Calculated properties

- Ca₃MgTe₄ in Cmmm: r²SCAN+rVV10 crystallographic density D_x 4.46 g/cc, formation energy ΔE_cp relative to the most competing phases 30 meV/atom, energy of cohesion 3.98 eV per atom
- Ba₃Ag₄Cd₄ in Immm: DFT-r2SCAN crystallographic density D_x 6.94 g/cc, formation energy ΔE_cp relative to the most competing phases 17 meV/atom, energy of cohesion 2.28 eV per atom, density of states at the Fermi energy 0.52 per eV per atom
- Zr₈C₃N₂ in C2/m: r²SCAN+rVV10 crystallographic density D_x 6.52 g/cc, formation energy ΔE_cp relative to the most competing phases 28 meV/atom, energy of cohesion 7.37 eV per atom, density of states at the Fermi energy 0.36 per eV per atom
- InNbO₃ in C2/m: DFT-r2SCAN crystallographic density D_x 5.01 g/cc, formation energy ΔE_cp relative to the most competing phases 76 meV/atom, energy of cohesion 5.75 eV per atom
- MgHgZn₂S₄ in I4̄: DFT-r2SCAN crystallographic density D_x 4.62 g/cc, formation energy ΔE_cp relative to the most competing phases 23 meV/atom, energy of cohesion 3.05 eV per atom
- KAg₂BiS₃ in P1̄: r²SCAN+rVV10 crystallographic density D_x 5.39 g/cc, formation energy ΔE_cp relative to the most competing phases 58 meV/atom, energy of cohesion 3.24 eV per atom
- Y₃GeN₂ in P6₃/mmc: r²SCAN+rVV10 crystallographic density D_x 5.81 g/cc, formation energy ΔE_cp relative to the most competing phases 107 meV/atom, energy of cohesion 6.03 eV per atom, density of states at the Fermi energy 0.17 per eV per atom
- PrNiZn in P-62m: DFT-r2SCAN crystallographic density D_x 7.62 g/cc, formation energy ΔE_cp relative to the most competing phases 10 meV/atom, density of states at the Fermi energy 0.66 per eV per atom
- cubic GeTe in Fm3̄m: r²SCAN+rVV10 crystallographic density D_x 6.33 g/cc, energy of cohesion 3.30 eV per atom; vs expt.: density = 6.14 g/cm³ (halite); GeTe (R3m): cohesive energy = 589 kJ/mol (heats of formation)
- Rb₄ZrTe₄ in P4₂/nmc: r²SCAN+rVV10 crystallographic density D_x 3.83 g/cc, formation energy ΔE_cp relative to the most competing phases -22 meV/atom, energy of cohesion 3.38 eV per atom
- BiP₅ in Cmc2₁: r²SCAN+rVV10 crystallographic density D_x 4.35 g/cc, formation energy ΔE_cp relative to the most competing phases 81 meV/atom, energy of cohesion 3.30 eV per atom
- Ba8Ca7HgMo8F56 in P1: r²SCAN+U crystallographic density D_x 4.69 g/cc, formation energy ΔE_cp relative to the most competing phases 40 meV/atom
- Ba₃LaV₃O₁₂ in Cm: r²SCAN+rVV10 crystallographic density D_x 5.13 g/cc, formation energy ΔE_cp relative to the most competing phases 48 meV/atom, energy of cohesion 6.34 eV per atom
- La₂Ti₃O₉ in C2/m: r²SCAN+rVV10 crystallographic density D_x 5.40 g/cc, formation energy ΔE_cp relative to the most competing phases 28 meV/atom, energy of cohesion 7.09 eV per atom
- V₂Co in I4/mmm: DFT-r2SCAN crystallographic density D_x 7.17 g/cc, formation energy ΔE_cp relative to the most competing phases 78 meV/atom, energy of cohesion 4.77 eV per atom, density of states at the Fermi energy 1.00 per eV per atom
- ScFeIr in Imma: DFT-r2SCAN crystallographic density D_x 10.36 g/cc, formation energy ΔE_cp relative to the most competing phases 76 meV/atom, energy of cohesion 5.94 eV per atom, density of states at the Fermi energy 0.54 per eV per atom